pyrite copper disulfide by DFT (r2SCAN) → shear modulus G 37 GPa, Young's modulus 98 GPa
Pd2Sn in Pnma, No. 62 by DFT (r2SCAN) → shear modulus G 22 GPa, Young's modulus 63 GPa
potassium tritelluride (K2Te3) in Cmc2_1, No. 36 by r2SCAN+rVV10 → shear modulus G 11 GPa, Young's modulus 27 GPa
Cu2Al2Se3S in C2, No. 5 by r2SCAN+rVV10 → shear modulus G 33 GPa, Young's modulus 86 GPa
strontium metaniobate (SrNb2O6) in P2_1/c, No. 14 by DFT (r2SCAN) → shear modulus G 62 GPa, Young's modulus 159 GPa
Pd7Ge in Fm-3m by DFT (r2SCAN) → shear modulus G 40 GPa, Young's modulus 112 GPa
Mg14SnBi in P-6m2 by DFT (r2SCAN) → shear modulus G 19 GPa, Young's modulus 49 GPa
Ba2NiZn in Amm2, No. 38 by r2SCAN+rVV10 → shear modulus G 8 GPa, Young's modulus 20 GPa
D019 MoRh3 by DFT (r2SCAN) → shear modulus G 143 GPa, Young's modulus 370 GPa
Sc4PdZn3 in Im-3m, No. 229 by DFT (r2SCAN) → shear modulus G 49 GPa, Young's modulus 124 GPa
MnAl3 in P6_3/mmc, No. 194 by DFT (r2SCAN) → shear modulus G 66 GPa, Young's modulus 160 GPa
CuAs2O6 in C2/m, No. 12 by r2SCAN+U → shear modulus G 46 GPa, Young's modulus 126 GPa
Sc3Ni2 in P4/mbm, No. 127 by r2SCAN+rVV10 → shear modulus G 16 GPa, Young's modulus 47 GPa
cubic Hf3N4 in I-43d by r2SCAN+rVV10 → shear modulus G 130 GPa, Young's modulus 329 GPa
magnesium thiogallate (MgGa2S4) in C2/c, No. 15 by DFT (r2SCAN) → shear modulus G 29 GPa, Young's modulus 71 GPa
Nb2As4O11 in P-1, No. 2 by DFT (r2SCAN) → shear modulus G 27 GPa, Young's modulus 62 GPa
Dy3Al4 in Immm, No. 71 by DFT (r2SCAN) → shear modulus G 53 GPa, Young's modulus 128 GPa
Y2CrSbO7 in Imma by DFT (r2SCAN) → shear modulus G 112 GPa, Young's modulus 281 GPa
La2Pt4AlSi3 in P-4m2, No. 115 by DFT (r2SCAN) → shear modulus G 49 GPa, Young's modulus 131 GPa
Ba2Ni2I in R-3m, No. 166 by DFT (r2SCAN) → shear modulus G 18 GPa, Young's modulus 46 GPa
Fe8Co2Ge in C2/m by DFT (r2SCAN) → shear modulus G 92 GPa, Young's modulus 235 GPa
CaZnO2 in Pna21 by DFT (r2SCAN) → shear modulus G 20 GPa, Young's modulus 56 GPa
V5O12 in P2_1/c, No. 14 by r2SCAN+U → shear modulus G 34 GPa, Young's modulus 83 GPa
LiAu3 in Pm-3m by DFT (r2SCAN) → shear modulus G 24 GPa, Young's modulus 67 GPa
Y2TeSe2 in Immm, No. 71 by DFT (r2SCAN) → shear modulus G 24 GPa, Young's modulus 60 GPa
BiCu3Co4O12 in Im-3, No. 204 by r2SCAN+U+rVV10 → shear modulus G 116 GPa, Young's modulus 297 GPa
YMnIr in Imma, No. 74 by DFT (r2SCAN) → shear modulus G 57 GPa, Young's modulus 149 GPa
Fe6Ge2B in P-62m, No. 189 by DFT (r2SCAN) → shear modulus G 86 GPa, Young's modulus 222 GPa
Ni8Ge2B3 in Pmmn, No. 59 by r2SCAN+rVV10 → shear modulus G 94 GPa, Young's modulus 249 GPa
La3Sn in Pm-3m, No. 221 by r2SCAN+rVV10 → shear modulus G 26 GPa, Young's modulus 65 GPa
In3Te in Imma by r2SCAN+rVV10 → shear modulus G 9 GPa, Young's modulus 24 GPa
Ti3VC2Sb2 in P3m1, No. 156 by DFT (r2SCAN) → shear modulus G 78 GPa, Young's modulus 200 GPa